First-principles data

- CuGaLaNi (R3m, no. 160): DFT-PBEsol intrinsic resistivity at 300 K 28.6 uOhm cm
- HfNbC2 (R-3m), +3% biaxial strain in the (11-20) plane: DFT (r2SCAN) intrinsic resistivity at 300 K 31.9 uOhm cm
- C2SiTa2V (I4mm, no. 107): DFT-PBEsol intrinsic resistivity at 300 K 107.4 uOhm cm
- Y3PS2 (P-3m1): DFT-PBEsol intrinsic resistivity at 300 K 18.2 uOhm cm